hexagonal Hf5ZnB8 (P-6m2) was studied in r²SCAN, where its calculated density equals 10.99 g/cm³, its formation energy with respect to competing phases equals 36 meV per atom, its cohesion energy equals 6.83 eV per atom and its DOS at the Fermi level equals 0.17 per eV per atom.
the orthorhombic PtGe (001)/hexagonal Si3N4 (10-10) interface was studied in r2SCAN+rVV10, where its shortest interfacial contact distance equals 1.90 Å and its interface dipole potential equals -1.01 eV.
HfRu2PtIn2 (P4/mmm) was studied in r²SCAN, where its formation energy from the elements equals -0.53 eV per atom.
Within r2SCAN+rVV10, the cubic ZnSe (110)/trigonal BaMg2Sb2 (0001) interface, coincidence cell 2 is found to have a W_sep of 0.639 J m⁻², a shortest interfacial contact distance of 2.54 Å and an interface dipole potential of 0.918 eV.
Within r2SCAN+rVV10, the fcc Au (100)/cubic BaSnO3 (100) interface is found to have a shortest interfacial contact distance of 2.60 Å and an interface dipole potential of 0.261 eV.
Within r2SCAN+rVV10 with HSE06 band edges, F-43m GaAs(110) on R3m BaTiO3(11-20), fit 2 is found to have a valence band offset Ev(GaAs) − Ev(BaTiO3) of 2.32 eV and a conduction band offset Ec(GaAs) − Ec(BaTiO3) of -0.0382 eV.
Within r²SCAN, rhombohedral Ti7C3 (R-3m) is found to have an atomic volume of 13.7 Å³/atom.
Within r²SCAN, Ru deposited on AlGaAs2 (110) is found to have an interfacial energy per unit area (γ_int) of 1.34 J m⁻².
Within r2SCAN+rVV10, the fcc Rh (111)/tetragonal CuBSe2 (103) interface is found to have a shortest interfacial contact distance of 2.12 Å and an interface dipole potential of 0.739 eV.
MgTa4N3 (P63/mmc) was studied in r²SCAN, where its magnetic moment equals 0.00 Bohr magnetons per atom.
Within r2SCAN+rVV10, Fm-3m PbF2(111) on Fm-3m Cs2PtCl6(111) is found to have a W_sep of 0.299 J m⁻², a shortest interfacial contact distance of 2.81 Å and an interface dipole potential of 0.406 eV.
Within r²SCAN, cubic MgPdP (F-43m) is found to have an atomic volume of 16.9 Å³/atom.